Within transition-state theory on optB88-vdW//r2SCAN+rVV10, the reaction O-H* + MoCl5 → O-MoCl4* + HCl at a full inhibitor layer of acetylacetone (enol) (bound by Hacac + OH* → C5H7O2* + H2O; 3.3 per nm²) on non-crystalline HfO2 with 6.7 surface OH groups per square nanometer (1.19 nm² supercell, gas pressure 10 Pa) (remark: not checked against measurements; a product has no bond to the surface, and might desorb; a surface atom is drawn up, over an unknown barrier; an electron may have moved between the precursor and the surface; from a constrained structure, not a true saddle; one patch of a glass that a learned potential made; the adsorbed precursor is ionized, so this holds only at about one per cell; with estimated vibrations) is found to have a log10(net TOF / s⁻¹) at 250 °C, without competing reactions of -3.0, a log10(net TOF / s⁻¹) at 400 °C, without competing reactions of -2.8 and a log10(net TOF / s⁻¹) at 550 °C, without competing reactions of -2.6.

Dicarbonyl(cyclopentadienyl)(ethyl)ruthenium adsorbed on a full inhibitor layer of acetic acid (bound by AcOH → C2H3O2* + ½ H2; 5.6 per nm²), less one molecule per cell, on pristine (100) surface of TiN (in-plane cell area 1.78 nm²) was studied in r2SCAN+rVV10 (remark: not checked against measurements), where its energy of molecular adsorption, with negative values meaning bound equals -1.24 eV.

Within optB88-vdW//r2SCAN+rVV10, the reaction Ru(dmbd)(CO)3 → Ru(dmbd)(CO)2* + CO (Ru(dmbd)(CO)3 = tricarbonyl(2,3-dimethylbutadiene)ruthenium) on (2×1)-reconstructed Si(100) with each dimer capped by one OH and one H (OH groups all on the same side of the row) (in-plane cell area 1.18 nm²) (remark: not checked against measurements) is found to have a ΔE, separated reactants → adsorbed products of 0.62 eV, an overall energy change of reaction from isolated reactants to isolated products of 0.75 eV and an energy of desorption of the volatile product of 0.14 eV.

Bis(ethylcyclopentadienyl)ruthenium adsorbed on a full inhibitor layer of (3-aminopropyl)triethoxysilane (bound by APTES → SiC9H22NO3* + H*; 1.7 per nm²) on a-Si3N4 with 4.3 NH2/nm² and 4.3 NH/nm² (in-plane cell area 1.16 nm²) was studied in r2SCAN+rVV10 (remark: one patch of a glass that a learned potential made; the reference layer relaxed to a lower form; the slab has a lower form), where its nearest-neighbour distance from the molecule's H to inhibitor O equals 2.30 angstrom, its elevation of the precursor's Ru above the highest non-hydrogen atom of the undisturbed layer equals -0.6 angstrom and its net Bader charge on the adsorbed molecule equals 0.03 e.

Within transition-state theory on optB88-vdW//r2SCAN+rVV10, tricarbonyl(trimethylenemethane)ruthenium adsorbed on clean Cu(110) (1.08 nm² supercell, gas pressure 10 Pa) (remark: not checked against measurements; the adsorbed molecule has a nearly broken bond) is found to have a base-10 logarithm of the equilibrium fractional coverage of the intact adsorbate at 250 °C, without reactions of 0.0.

Within transition-state theory on r2SCAN+rVV10, tris(tert-butoxy)(hydroxy)silane adsorbed on a full inhibitor layer of (dimethylamino)trimethylsilane (bound by SiMe3(NMe2) + H* → SiC3H9* + C2H7N; 2.8 per nm²) on non-crystalline SiO2 with 4.1 surface OH groups per square nanometer (in-plane cell area 1.45 nm²) (remark: not checked against measurements; one patch of a glass that a learned potential made; the slab has a lower form; with estimated vibrations) is found to have a 150 °C rate constant for desorption as the intact molecule, as log10(k/s⁻¹) of 12.2.

The reaction Ru(EtCp)2 → C14H17Ru* + H* (by C-H scission; Ru(EtCp)2 = bis(ethylcyclopentadienyl)ruthenium) at a full inhibitor layer of (dimethylamino)dimethyl(octyl)silane (bound by SiMe2(nOct)(NMe2) → SiC12H28N* + ½ H2; 1.9 per nm²) on clean Ru(0001) (in-plane cell area 1.57 nm²) was studied in rev-vdW-DF2//r2SCAN+rVV10 (remark: not checked against measurements), where its ETS relative to the separated reactants equals 0.50 eV, its surface reaction barrier starting from the adsorbed state equals 1.35 eV, its ΔETS = ETS(with inhibitor) − ETS(without inhibitor), best site on each surface equals 2.34 eV and its ΔE, separated reactants → adsorbed products equals -0.20 eV.

The reaction Hf(NMe2)4 → C8H23HfN4* + H* (by C-H scission; Hf(NMe2)4 = tetrakis(dimethylamido)hafnium) at a full inhibitor layer of (dimethylamino)trimethylsilane (bound by SiMe3(NMe2) → SiC5H14N* + H*; 2.7 per nm²), less one molecule per cell, on bare CoSi2(111), ending in a Si-Co-Si trilayer (1.10 nm² cell, gas at 10 Pa) was studied in transition-state theory on optB88-vdW//r2SCAN+rVV10 (remark: not checked against measurements; with estimated vibrations), where its Arrhenius activation energy referenced to the adsorbed state at 250 °C equals 1.69 eV, its log k (base 10, k in s⁻¹) for the surface reaction from the adsorbed state at 250 °C equals -9.8, its log10 of the rate constant of the reverse reaction in s⁻¹ at 250 °C equals 5.7 and its log10 of the reaction probability per impingement at T = 250 °C equals -15.3.

Tricarbonyl(trimethylenemethane)ruthenium adsorbed on a full inhibitor layer of butanethiol (bound by BuSH → C4H9S* + ½ H2; 6.1 per nm²), less one molecule per cell, on clean W(110) (in-plane cell area 1.48 nm²) was studied in r2SCAN+rVV10 (remark: the reference layer relaxed to a lower form), where its nearest-neighbour distance from the molecule's O to inhibitor C equals 3.08 angstrom, its elevation of the precursor's Ru above the highest non-hydrogen atom of the undisturbed layer equals 1.9 angstrom and its net Bader charge on the adsorbed molecule equals -0.01 e.

Dimethylbis(methylcyclopentadienyl)hafnium adsorbed on disordered RuO2 layer on Ru(0001), with 3.8 OH per nm² (a model of ruthenium's native oxide) (1.57 nm² cell, gas at 10 Pa) was studied in transition-state theory on optB88-vdW//r2SCAN+rVV10 (remark: not checked against measurements; its electronic state is in doubt; one patch of a glass that a learned potential made), where its base-10 logarithm of the equilibrium fractional coverage of the intact adsorbate at 250 °C, without reactions equals -3.6.

Within transition-state theory on r2SCAN+rVV10, tricarbonyl(trimethylenemethane)ruthenium adsorbed on a full inhibitor layer of aniline (bound by aniline → C6H6N* + ½ H2; 3.4 per nm²), less one molecule per cell, on bare WC(0001), ending in W (0.88 nm² cell) (remark: not checked against measurements; the layer has a lower form; with estimated vibrations) is found to have an activation energy for molecular desorption from the Arrhenius equation at 250 °C of 1.93 eV, a log₁₀ of the Arrhenius prefactor for desorption of the intact molecule, in s⁻¹, at 250 °C of 20.2, a 150 °C rate constant for desorption as the intact molecule, as log10(k/s⁻¹) of -2.8, a 250 °C rate constant for desorption as the intact molecule, as log10(k/s⁻¹) of 1.6 and a 350 °C rate constant for desorption as the intact molecule, as log10(k/s⁻¹) of 4.6.

Within transition-state theory on HSE06-D3(BJ)//r2SCAN+rVV10, the reaction MoOF3* + H2 → MoHOF2* + HF on wurtzite CoO(0001) with 5.7 bridging OH per nm² (a model of cobalt's native oxide), carrying the product of MoOF4 → MoOF3* + F* (1.40 nm² supercell, gas pressure 10 Pa) (remark: not checked against measurements; a lower path may exist; a spin crossing wasn't calculated; its electronic state is in doubt; the precursor's own reaction is doubtful; the products lie above the transition state; the saddle covers only part of the step) is found to have a log10(net TOF / s⁻¹) at 150 °C, without competing reactions of -14.5, a log10(net TOF / s⁻¹) at 250 °C, without competing reactions of -11.1, a log10(net TOF / s⁻¹) at 350 °C, without competing reactions of -8.9 and a log10(net TOF / s⁻¹) at 450 °C, without competing reactions of -7.2.

Bis(ethylcyclopentadienyl)ruthenium adsorbed on a full inhibitor layer of butanethiol (bound by BuSH + OH* → C4H9S* + H2O; 5.8 per nm²), less one molecule per cell, on hydroxylated hexagonal La2O3(0001) (10.0 OH/nm²) (in-plane cell area 1.20 nm²) was studied in transition-state theory on rev-vdW-DF2//r2SCAN+rVV10 (remark: not checked against measurements; the slab has a lower form; the surface has many forms, and lower ones may exist; with estimated vibrations), where its activation energy for molecular desorption from the Arrhenius equation at 250 °C equals 0.62 eV, its 150 °C rate constant for desorption as the intact molecule, as log10(k/s⁻¹) equals 10.9 and its 250 °C rate constant for desorption as the intact molecule, as log10(k/s⁻¹) equals 12.3.

The reaction Ru(tmm)(CO)3 → RuC6H6O2* + CO* (Ru(tmm)(CO)3 = tricarbonyl(trimethylenemethane)ruthenium) at a full inhibitor layer of butanethiol (bound by BuSH → C4H9S* + ½ H2; 5.0 per nm²), less one molecule per cell, on Mo(110) with a (2×1) overlayer of 0.5 ML O in threefold hollow sites (1.82 nm² supercell, gas pressure 10 Pa) was studied in transition-state theory on rev-vdW-DF2//r2SCAN+rVV10 (remark: not checked against measurements; a higher saddle may lie on the way; an unconfirmed saddle; the product can fall back, so it assumes a further step that takes 1 s; the reference layer relaxed to a lower form; with estimated vibrations), where its log10(net TOF / s⁻¹) at 150 °C, without competing reactions equals -25.3, its log10(net TOF / s⁻¹) at 250 °C, without competing reactions equals -23.3 and its log10(net TOF / s⁻¹) at 350 °C, without competing reactions equals -22.0.

MoCl5 adsorbed on a full inhibitor layer of (dimethylamino)trimethylsilane (bound by SiMe3(NMe2) → SiC5H14N* + ½ H2; 1.9 per nm²), less one molecule per cell, on clean Ir(111) (in-plane cell area 1.59 nm²) was studied in rev-vdW-DF2//r2SCAN+rVV10 (remark: not checked against measurements), where its energy of molecular adsorption, with negative values meaning bound equals -3.69 eV.

MoCl5 adsorbed on a full inhibitor layer of acetic acid (bound by AcOH + OH* → C2H3O2* + H2O; 4.1 per nm²) on amorphous MoO3 with 4.1 OH/nm² (model of the native oxide on Mo) (1.46 nm² supercell, gas pressure 10 Pa) was studied in transition-state theory on rev-vdW-DF2//r2SCAN+rVV10 (remark: not checked against measurements; a structure isn't fully relaxed; one patch of a glass that a learned potential made; the reference layer relaxed to a lower form; with estimated vibrations), where its base-10 logarithm of the equilibrium fractional coverage of the intact adsorbate at 400 °C, without reactions equals -7.1.